Simulation summary

Q: What does DFT (LDA) give for a sheet of InSbSeTe2 in R3m (2 layers) (remark: doubtful)?
A: The CBM depth below vacuum is 4.56 eV.

Task: estimate the HSE06@PBE result for a sheet of r-boron nitride (1 ML).
Answer: CBM depth below vacuum 0.99 eV
Experimentally, BN (cubic, F-43m) has an electron affinity of -0.3 eV.

Task: estimate the DFT-PBEsol result for the (100) surface plane of Hf3SiO8 in Cmmm (9.9 Å thick layer).
Answer: CBM depth below vacuum 4.58 eV

Task: estimate the DFT-PBEsol result for the (001) surface plane of WPbS4 in I41/a (7.8 Å thick layer).
Answer: CBM depth below vacuum 5.14 eV

Task: estimate the DFT-r2SCAN result for the (100) surface plane of AuPS4 in I-4 (6.6 Å thick layer).
Answer: CBM depth below vacuum 5.21 eV

Task: estimate the DFT-PBE result for the (110) surface of InN in F-43m (7.1 Å film).
Answer: CBM depth below vacuum 4.61 eV
Measurements on InN (P63mc) find an electron affinity of 5.8 eV (approximate value).

Q: What does HSE06@PBE give for a sheet of ZnPS3 in C2/m (2 layers)?
A: The CBM depth below vacuum is 3.43 eV.

Task: estimate the DFT-PBEsol result for the (110) surface plane of chalcopyrite CGSe in I-42d (4.0 Å thick layer).
Answer: CBM depth below vacuum 3.73 eV
Measurements on CuGaSe2 (I-42d) find an electron affinity of 4 eV.

Task: estimate the HSE06@PBE result for the (110) surface plane of stishovite (silicon(IV) oxide) (5.9 Å thick layer).
Answer: CBM depth below vacuum 3.50 eV
As measured, SiO2 (amorphous) has an electron affinity of 0.9 eV (300 K, approximate).

Task: estimate the HSE06@PBE result for the (110) surface plane of LiAsSe2 in C2/m (21.6 Å thick layer) (remark: doubtful: the cells may differ in a second way, such as a distortion that only some of them made, so their differences needn't come from the stated change).
Answer: CBM depth below vacuum 4.63 eV

Task: estimate the DFT (LDA) result for the (010) surface of CdHgZnS3 in Imm2 (5.9 Å film).
Answer: CBM depth below vacuum 4.49 eV

Q: What does DFT (LDA) give for a sheet of P-aurous bromide (2 monolayers)?
A: The CBM depth below vacuum is 3.89 eV.

Task: estimate the DFT (LDA) result for a sheet of rhombohedral diantimony triselenide (1 ML).
Answer: CBM depth below vacuum 4.86 eV
As measured, Sb2Se3 (Pnma) has an electron affinity of 4.15 eV.

Q: What does HSE06@PBE give for the (11-20) surface plane of greenockite (cadmium monosulfide) (8.2 Å thick layer)?
A: The CBM depth below vacuum is 3.98 eV.
In the lab, CdS (P63mc) shows an electron affinity of 4.5 eV (approximate value).

Task: estimate the HSE06@PBE result for a sheet of 2H-tungsten(IV) telluride (3 monolayers).
Answer: CBM depth below vacuum 3.42 eV

Q: What does PBE+D3 give for the (100) surface plane of ordered Mg0.6Zn0.4O in C2/m (8.7 Å thick layer)?
A: The CBM depth below vacuum is 4.10 eV.

Q: What does HSE06@PBE give for a sheet of ordered GaSe0.5S0.5 in P3m1 (1 ML) (remark: doubtful)?
A: The CBM depth below vacuum is 3.35 eV.

Q: What does HSE06@PBE give for a (110) film of InAs (indium monoarsenide) (thickness ≈ 9 Å, N substituted for the outermost As)?
A: The CBM depth below vacuum is 5.14 eV.

Task: estimate the RPBE result for the (11-20) surface plane of ZnHgMg2Te4 in R3m (11.4 Å thick layer).
Answer: CBM depth below vacuum 3.57 eV

Q: What does WC give for the (11-20) surface of Al2PAs in R3m (3.9 Å film)?
A: The CBM depth below vacuum is 3.97 eV.

Task: estimate the HSEsol result for the (0001) surface plane of InScO3 in R-3 (14.3 Å thick layer).
Answer: CBM depth below vacuum 2.81 eV

Q: What does HSE06@PBE give for the (110) surface plane of zinc blende gallium monophosphide in F-43m (17.3 Å thick layer)?
A: The CBM depth below vacuum is 4.03 eV.
In the lab, it shows an electron affinity of 3.45 eV (single crystal, (110) face, cleaved surface, approximate preliminary value, photoemission).

Task: estimate the HSE06@PBE result for the (110) surface plane of zinc blende Si0.5Ge0.5 (H-passivated thin film, t = 21.8 Å).
Answer: CBM depth below vacuum 3.41 eV

Q: What does HSE06@PBE give for the (10-10) surface plane of TlCsI2 in P-3m1 (18.0 Å thick layer)?
A: The CBM depth below vacuum is 2.51 eV.

Task: estimate the DFT (LDA) result for the (010) surface plane of ordered Sb2S1.5Te1.5 in C2/m (4.1 Å thick layer).
Answer: CBM depth below vacuum 3.83 eV

Q: What does revPBE give for a (11-20) film of YAlO3 (yttrium monoaluminate) (with a thickness of about 11 Å)?
A: The CBM depth below vacuum is 2.23 eV.

Q: What does DFT-r2SCAN give for the (0001) surface plane of alpha-quartz-type beryllium difluoride (12.2 Å thick layer)?
A: The CBM depth below vacuum is 2.24 eV.

Task: estimate the DFT-HSE06 result for a sheet of ordered MoSe1.5Te0.5.
Answer: CBM depth below vacuum 3.75 eV

Q: What does DFT-PBE give for the (11-20) surface plane of CGeSi6 in P3m1 (9.2 Å thick layer)?
A: The CBM depth below vacuum is 4.52 eV.

Q: What does HSE06@PBE give for a sheet of PtSnS4 in P2/m (1 ML)?
A: The CBM depth below vacuum is 4.63 eV.

Q: What does PBEsol+D3 give for the (100) surface plane of In3P2As in I-4m2 (8.5 Å thick layer)?
A: The CBM depth below vacuum is 3.99 eV.

Q: What does DFT-PBE give for the (110) surface plane of zinc blende gallium monoarsenide in F-43m (6.0 Å thick layer)?
A: The CBM depth below vacuum is 4.75 eV.
Experimentally, it has an electron affinity of 4.07 eV (single crystal, (110) face, photoelectric threshold minus gap).